GGA-PBEsol predicts that Mg4LaIr2 [P42/mnm] has a compression modulus of 79 GPa.
optB86b-vdW gives In at the Al position (next to 4 Sb) in GaAl2PSb2 [P3m1] (1 in 18) (remark: doubtful: it includes the strain energy of another functional's geometry) a substitution energy E_sub of 0.43 eV.
DFT-LDA gives Cu2MgTiSTe3 [Cm] a calculated band gap of 0.39 eV.
GGA-PBEsol gives LiMg2ScTe4 [Fmm2] (remark: doubtful: a label or description may not fit the structure that was computed) an a of 9.084 Å and a length of lattice vector b of 9.087 Å.
r2SCAN meta-GGA predicts that SnSi2Ge3 [P-4m2] has an a of 4.048 Å and a lattice constant c of 17.28 Å.
r²SCAN+SOC predicts that LaRhGe [C2/m] has a cell volume per atom of 22.3 Å^3/atom.
HSE06 hybrid DFT gives Sb substituting for Ca in Ca4Al6O13 [I-43m] (1 in 8) a total spin magnetic moment of the cell of 1 Bohr magnetons.
r²SCAN+rVV10 gives the (10-11) surface of Ni2AuSn4 [R-3m] (3.6 Å film) a vacuum work function of 4.32 eV.
r2SCAN meta-GGA gives PtAu5Zn2 [R-3m] (far pair) a minimum distance between the two platinum atoms of 5.141 Å.
PBEsol+SOC gives NiPt2Ag5 [Cmmm] a net magnetic moment μ of 0.06 μB/atom.
GGA-PBEsol gives Au substituting for Mg in MgZn3SSe3 [Cm] (1 in 4) (remark: doubtful) a total spin magnetic moment of the cell of 0.333 Bohr magnetons and a maximum atom-resolved spin moment of 0.075 Bohr magnetons.
HSE06 hybrid DFT predicts that the CsRbPdSe2 (100) surface [Imm2] (7.6 Å film) has a valence band maximum below the vacuum level of 2.88 eV.
r2SCAN meta-GGA predicts that the (110) surface of rutile MoO2 [P42/mnm] (13.9 Å film) has a mean nearest-neighbour distance of 1.935 Å, a geometric slab thickness excluding atomic radii of 13.70 Å and a shortest interatomic distance of 1.808 Å.
r²SCAN+D3(BJ) gives a neutral Nb vacancy (site 1 of 2) in TaNb2WSe8 [Pmm2] (48-atom cell, from the pure elements) an E_f of 4.67 eV.
r2SCAN meta-GGA predicts that Ag2AuVTe4 [P-42m] has a median optical excitation energy of 2.981 eV.
HISS predicts that the VPt5Ni6 (001) surface [Immm] (11.3 Å film) (remark: doubtful: it includes the strain energy of another functional's geometry) has a surface energy γ of 2.05 J m-2.
GGA-PBEsol predicts that Sn substituting for In (site 3 of 5) in In5N3P2 [Cm] (1 in 15) has a substitution energy E_sub of 0.22 eV.
HSE06 hybrid DFT predicts that Sc4RhPt2Zn [R-3m] (remark: doubtful: it includes the strain energy of another functional's geometry) has a ΔHf of -1.13 eV atom⁻¹.
PET-MAD-S 1.6 (machine-learned potential) gives the ThPo2Br2 (001) surface [C2/m] (20.2 Å film) a surface energy γ of 0.07 J m-2.
r2SCAN meta-GGA predicts that neutral interstitial H in CdGa2O4 [P-42m] (28-atom cell) has a maximum host-atom displacement of 0.191 Å.
SevenNet-l3i5 (machine-learned potential) predicts that TaIr8 [I4/mmm] has a ΔHf of -0.28 eV atom⁻¹.
GGA-PBEsol predicts that S at the O position (site 1 of 2) in Li2H4O2BrI [Pmm2] (1 in 8) has an a of 4.356 Å, a length of lattice vector b of 6.245 Å, a lattice constant c of 5.354 Å, an average nearest-neighbor distance at the 2-coordinate dopant site of 1.384 Å and a volumetric strain based on volume per atom of 6.359 %.
r2SCAN meta-GGA predicts that thortveitite-type Sc2Ge2O7 has a ΔHf of -2.77 eV atom⁻¹.
rMS-RPBEl predicts that Pb substituting for Ti in L12 TiPt3 [Pm-3m] (1 in 8) (remark: doubtful: it includes the strain energy of another functional's geometry) has a substitution energy E_sub of 3.56 eV.
HSE06 hybrid DFT gives Sn substituting for Cu in AgCu2PS4 [Pmn21] (1 in 8) a calculated energy of the lowest unoccupied state relative to the highest occupied state of 0.739 eV, a total spin magnetic moment of the cell of 1 Bohr magnetons and a maximum atom-resolved spin moment of 0.205 Bohr magnetons.
r²SCAN+SOC predicts that Sn at the In position in LaCuIn [P31m] (1 in 9) has a mean density of states in a window of roughly ±0.4 eV centred on EF of 0.592 states/eV per atom.
GGA-PBEsol predicts that the (100) surface of In4GaP5 [I-4] (13.7 Å film) has a valence band maximum below the vacuum level of 4.67 eV.
DSH+SOC predicts that Na5InO4 [Pmmn] has a calculated maximum bandgap in the neighbourhood of the Fermi energy of 5.286 eV and a calculated energy of the lowest unoccupied state relative to the highest occupied state of 5.286 eV.
HSE06 hybrid DFT gives Au3Zn2Cu6 [C2/m] a cell volume per atom of 14.0 Å^3/atom.
HSE06 hybrid DFT predicts that the marcasite-type RuN2 (100) surface (4.1 Å film) (remark: doubtful) has a vacuum work function of 4.82 eV.
HSE06 hybrid DFT predicts that the (100) surface of CaCoMnGe2 [I-4m2] (7.9 Å film) (remark: doubtful) has a vacuum work function of 3.91 eV.
r2SCAN meta-GGA gives CdHfTiO5 [Cmc2_1] a median optical excitation energy of 7.477 eV.